Computed values

Cl₈CrLi₅ (space group Cmmm, orthorhombic); r2SCAN+U; mean on-site interatomic force constant (IFC) for Li: 26 N/m; mean on-site interatomic force constant (IFC) for Cr: 230 N/m; mean on-site interatomic force constant (IFC) for Cl: 71 N/m
S₅Sr₂ZnZr (space group Cmc2₁, orthorhombic); r²SCAN; mean on-site interatomic force constant (IFC) for Sr: 75 N/m; mean on-site interatomic force constant (IFC) for Zn: 108 N/m; mean on-site interatomic force constant (IFC) for Zr: 151 N/m; mean on-site interatomic force constant (IFC) for S: 111 N/m
Ca2ScTaO6 (space group P21/m); r²SCAN; mean on-site interatomic force constant (IFC) for Ca: 121 N/m; mean on-site interatomic force constant (IFC) for Sc: 265 N/m; mean on-site interatomic force constant (IFC) for Ta: 496 N/m; mean on-site interatomic force constant (IFC) for O: 195 N/m
Tl3V5O14 (space group P31m); r²SCAN; mean on-site interatomic force constant (IFC) for Tl: 27 N/m; mean on-site interatomic force constant (IFC) for V: 664 N/m; mean on-site interatomic force constant (IFC) for O: 238 N/m